Simulation summary

La3CF5 (C2/c) by r2SCAN -> enthalpy of formation -3.43 eV atom⁻¹
Ca8CdTl2 (C2/m) by r2SCAN -> net magnetic moment μ 0.02 μB/atom